Computed values

Calculations on a Zn atom (bonded to 5 O; 3.04 Å from the defect) at interstitial H (charge +1; as a hydroxyl; nearest metals Zn at 2.5 Å, In at 2.7 Å, In at 2.7 Å, In at 2.7 Å and Zn at 2.9 Å) in amorphous multicomponent oxide with In, Ga and Zn cations in a mole ratio of 2:1:3 with DFT-r2SCAN (remark: such values missed their lab check; a learned potential made the glass; includes a lasting rearrangement of the glass) yield a C_Q(⁶⁷Zn) of 19.1 MHz and an asymmetry parameter of the nuclear quadrupole interaction of 0.25.
With transition-state theory on RPBE with PBEsol's prefactor, we obtain for Rh/Rh(111), single adatom at an A-type step with alternating Rh and Al edge atoms (remark: the same calculation in r2SCAN+rVV10 missed its lab check on barriers; the added element's arrangement is assumed; only a scale, as the barrier is under 3 kT) a terrace hopping rate per path at 400 °C of 1.6e+11 s⁻¹.
Calculations on the reaction SiH3* → SiH2* + H* (decomposition of an adsorbed fragment; the group's H moves to a surface Si atom that is three or more bonds from its site, and its Si atom bonds to a surface Si atom that is two bonds from its site) at the two atoms of one dimer (Si-SiH3 and Si-H) on Si(001)-(2×1) with no spectator adsorbates around the reaction site (A = 2.36 nm² per surface cell) with r2SCAN+rVV10 (remark: a bare dimer is flat rather than buckled in some state) yield a ZPE correction to the barrier of -0.10 eV and a ZPE contribution to the reaction energy ΔE of 0.02 eV.
With PBEsol on HSE06 geometries, we obtain for a Ga interstitial in zincblende gallium phosphide (charge 0, spin 1/2, about Cs symmetry, nucleus: Ga with 3 P at 2.30 to 2.43 Å and 1 Ga at 2.67 Å, part of the defect and with the most spin) (remark: this charge is never the stable one; the state is in doubt) a spin-up minus spin-down electron count in the atom's Voronoi cell of 0.291 electrons.
With DLPNO-CCSD(T)/CBS//B3LYP-D4 plus ωB97M-V/SMD solvation, we obtain for the process HF + GeH(OH)(GeH3)2 → H2O + GeHF(GeH3)2 in the aqueous phase (1 molar in pure water, molecules treated as undissociated, explicit solvent omitted) (remark: checked against only a few measurements; the continuum hydrates HF too weakly) a G(products) − G(reactants) at 25 °C of -28.6 kJ/mol.
Calculations on c-Ge (Fd-3m) containing 1.4×10²¹ P atoms per cm³ on lattice sites (3.12 at.%) (non-SOC calculation, ordered array of neutral impurities, host at its undoped r2SCAN lattice constants, conduction band edge defined at L) with TASK on r2SCAN geometries (remark: not checked against measurements) yield a change in VBM energy due to doping, with the host atom cores as reference of -0.138 eV, a Bloch spectral weight of the VB edge of 97 %, a projection of the VBM state onto P of 2.4 %, a ΔEC on doping (host-core aligned) of -0.185 eV, a Bloch spectral weight of the CB edge of 95 % and a fraction of the conduction band edge state on phosphorus of 4.7 %.
With DFT-r2SCAN, we obtain for a Zn atom (neighbours O at 1.98, 2.04, 2.06, 2.10 and 2.14 Å; nearest metal Zn at 2.85 Å; 2.65 Å from the defect) at interstitial H (charge +1; as a hydroxyl; nearest metals In at 2.6 Å, In at 2.6 Å, Zn at 2.7 Å, Zn at 2.8 Å and Zn at 3.0 Å) in amorphous indium zinc oxide with an atomic In:Zn ratio of 2:1 (remark: not checked against measurements; a learned potential made the glass; includes a lasting rearrangement of the glass; without the cell's charged background, about 0.2 eV higher per unit of positive charge; with the core hole its sign may differ) an initial-state ΔBE(Zn 1s) vs. the Zn mean in the defect-free film of -0.15 eV and an initial-state zinc 1s core-electron binding energy minus that of the same atom without the defect of 0.46 eV.
With HSE06-D3(BJ)//r2SCAN+rVV10, we obtain for the etch step (*O)3SiF + PF3(g) → (*O)2SiF2 + *OPF2 (PF3 breaking the Si-O back bond) on α-cristobalite SiO2(101) with 4.9 single silanols per nm² (1.63 nm² cell) a theoretical band gap of the thin slab before the reaction step, including surface states of 7.75 eV, an energy of the highest occupied state of the initial slab, referenced to vacuum of -9.15 eV, a lowest unoccupied orbital energy of the initial slab on the absolute vacuum scale of -1.40 eV, a theoretical band gap of the thin slab at the transition state, including surface states of 6.07 eV and a theoretical electronic gap of the thin slab model with surface-bound products, counting surface states of 6.74 eV.
Calculations on a surface Si atom (bonded to 4 Ni and Si, and to Cl of the adsorbate; 0.1 Å above the adsorbate-free surface's top heavy atom; one of 2 alike) beside intact adsorbed SnCl4 on clean NiSi(010) surface (indexed in Pnma with b as the shortest axis) (adsorbed at an areal density of 0.89/nm²) with r2SCAN on r2SCAN+rVV10 geometries (remark: the thin slab distorts; the surface is metastable, as it has a lower form; partly dissociated, with a bond stretched by over 18%; at best metastable, as a reacted form is lower) yield a ground-state Bader charge of Si of 0.76 e, a Bader charge of Si with the core hole (hole charge included) of 0.00 e and a spread of initial-state Si 2p3/2 binding-energy shifts over like sites (maximum minus minimum) of 0.05 eV.
With PBEsol ΔSCF on r2SCAN+rVV10 geometries, we obtain for a C atom (bonded to 2 C and O, and to Ta of the surface) of intact adsorbed hexafluoroacetylacetone (enol) on bare cubic TaN(100), distorted (coverage 0.65 per nm²) (remark: not checked against measurements; the thin slab distorts; the surface is metastable, as it has a lower form; the slab is probably too thin, so it may be 0.4 eV off) a core-level C 1s binding-energy shift (relative to C bonded to O and 2 C in gaseous Hhfac, 1.31, 1.36 and 1.52 Å from its heavy neighbours, after adding the adsorbate-free surface's work function) of -4.38 eV.
With DFT-r2SCAN, we obtain for an O atom (of a hydroxyl; neighbours Ga at 1.97 Å (which has 5 O), Zn at 2.04 Å (5 O); H at 0.974 Å; 0.97 Å from the defect) at interstitial H (charge -1; as a hydroxyl; nearest metals Ga at 2.4 Å, Zn at 2.4 Å, Ga at 2.7 Å, Ga at 2.8 Å and Ga at 2.8 Å) in amorphous gallium zinc oxide with an atomic Ga:Zn ratio of 1:1 (remark: such values missed their lab check; a learned potential made the glass; metals trap two of the electrons, and in HSE06 such forms are almost never as stable as charge +1; includes a lasting rearrangement of the glass) a ¹⁷O NMR quadrupolar coupling parameter C_Q of 6.61 MHz and an asymmetry parameter of the nuclear quadrupole interaction of 0.64.
With scalar-relativistic r2SCAN, we obtain for an isolated system of two neutral vanadium atoms (b = 0 trajectory on the lowest electronic state found, as a function of relative translational energy) (remark: not checked against measurements) a r_min(E = 300 eV) of 0.689 Å, a r_min(E = 1000 eV) of 0.4998 Å and a r_min(E = 3000 eV) of 0.3345 Å.
Calculations on an O atom (bonded to 1 In, 1 Ga and 1 Zn; 3.24 Å from the defect) at an O vacancy (charge 0; the missing O was bonded to 1 In, 1 Ga and 1 Zn; nearest metals Ga at 1.4 Å, Zn at 1.8 Å, In at 2.2 Å, Zn at 3.0 Å and In at 3.5 Å) in low-density amorphous structure of InGaZnO4 at 5.24 grams per cubic centimetre with HSE06 on r2SCAN geometries (remark: such values missed their lab check; a learned potential made the glass) yield a ¹⁷O NMR quadrupolar coupling parameter C_Q of 5.33 MHz.
With r2SCAN+rVV10, we obtain for a C atom (in C4H12NSi; bonded to 2 H, N and C; one of 2 alike) of the adsorbed product of the step O-H* + SiH2(NEt2)2 → O-SiH2(NEt2)* + HNEt2 on hydroxylated monoclinic ZrO2(-111), with 4.5 bridging OH per nm² (coverage 0.75 per nm²) (remark: the product may have lower forms) a C-H bond length (min) of 1.09 Å, a length of the longest carbon–hydrogen bond of 1.10 Å, a bond distance R(C–N) of 1.48 Å, a r(C-C) of 1.52 Å and a height above the topmost non-hydrogen atom of the adsorbate-free surface of 2.4 Å.
With HSE06 on r2SCAN+rVV10 geometries, we obtain for monoclinic (P21/c) HfO2 with Ce on 6.25% of the cation sites (clamped to the polar phase's (001) plane at -3% biaxial strain, in its own lowest orientation, one quasi-random Hf30Ce2O64 cell) (remark: not checked against measurements) a theoretical bandgap energy (counting any defect levels) of 4.36 eV.
Calculations on an interstitial H atom complexed with a Si-on-Hf substitution in monoclinic hafnium oxide (P21/c) (ground-state configuration in each charge state) with DFT-r2SCAN (remark: not checked against measurements) yield a lowest eigenvalue of the elastic dipole tensor in charge state -1, with the Fermi level at the VBM (positive for lattice expansion) of 5.9 eV, an intermediate principal value of the elastic dipole tensor (positive = expansive) for charge state -1, Fermi level at the VBM of 11.4 eV and a highest principal component of the elastic dipole tensor, P_max (charge state -1, Fermi level at the valence band maximum, positive for expansion of the host) of 14.9 eV.
With r2SCAN+rVV10, we obtain for ZrO2 with the monoclinic P21/c structure, Be acceptors on 6.25% of the cation sublattice, O-site vacancies (3.12%) providing charge compensation (σ = 0, single SQS configuration, Zr30Be2O62) a mass density of 5.544 g/cm³ and an effective IR-active phonon frequency of 358 cm⁻¹.
Calculations on gaseous SiHEt3⁺ (doublet, cation of: triethylsilane) with ωB97X-D3(BJ) yield a q_Hirshfeld(Si) of 0.48 e, a Hirshfeld charge of the lone H atom attached to the central Si atom of -0.04 e, a least positive Hirshfeld charge on one ethyl ligand of 0.08 e, a most positive Hirshfeld charge on one ethyl ligand of 0.40 e, an integrated spin density on the Si atom (Hirshfeld partitioning) of 0.19 and a Hirshfeld spin on the terminal H bound directly to the central Si of 0.02.
With DFT-r2SCAN, we obtain for a Ga atom (bonded to 4 O at 1.83 to 1.87 Å) in amorphous multicomponent oxide with In, Ga and Zn cations in a mole ratio of 1:1:4 (quenched sample no. 3, free of defects) (remark: such values missed their lab check; a learned potential made the glass) a gallium-71 quadrupolar coupling C_Q of -9.1 MHz and an asymmetry parameter of the nuclear quadrupole interaction of 0.60.
With HSE06-D3(BJ)//r2SCAN+rVV10, we obtain for the etch step CH3Cl(g) → CH3 (on 1 Al and 1 N) + Cl (on 1 Al) (CH3Cl breaking its C-Cl bond) on clean AlN(10-10) (simulation cell of 0.93 nm²) (remark: not checked against measurements) an energy barrier from the adsorbed reactants to the transition state of 1.38 eV, a saddle-point energy relative to the separated-reactant asymptote of 0.35 eV and a reverse barrier of 3.21 eV.
With r2SCAN+rVV10//rev-vdW-DF2, we obtain for the reaction Co(CO)3(NO)(g) → Co(s) + C(s) + 2 CO2(g) + 1/2 N2(g) (remark: this method missed its lab check, putting depositions too far uphill) an electronic reaction energy ΔEr of -3.25 eV, a ΔG_rxn (200 °C, each gas at 1 bar) of -3.90 eV, a ΔG_rxn (300 °C, each gas at 1 bar) of -4.03 eV and a ΔG_rxn (400 °C, each gas at 1 bar) of -4.16 eV.
With RPBE, we obtain for a substitutional Ru atom in fcc cobalt (remark: this method missed its lab check) a trace of the relaxation volume tensor of 3.7 Å3, a dE_f/dε for biaxial strain in the (111) plane, tension positive of -64 meV/% and a slope of defect formation energy vs. axial tensile strain, uniaxial stress in the [100] direction of -12 meV/%.
Calculations on As on Al's site in α-Al2O3 (R-3c) (charge -3, spin 1/2, about C1 symmetry, nucleus: O with 3 Al at 1.77 to 1.84 Å, 2.35 Å from the atom with the most spin) with DD-PBE0 on HSE06 geometries (remark: this charge is never the stable one) yield a Fermi contact hyperfine coupling a_iso of ¹⁷O of -100 MHz, an axial component of the ¹⁷O hyperfine tensor, (A∥ − A_iso)/2 of -14.9 MHz, a ¹⁷O quadrupole coupling constant of 3.58 MHz and a spin-up minus spin-down electron count in the atom's Voronoi cell of 0.098 electrons.
Calculations on the removal of one surface atom as GaF3(g) on initially bare GaN(10-10), after adsorbing 3.0 HF per nm² (0.99 nm² cell) with rev-vdW-DF2//r2SCAN+rVV10 (remark: not checked against measurements; an upper bound) yield a ΔE_removal at the most favorable site found, with any ligands drawn from the surface of 6.31 eV.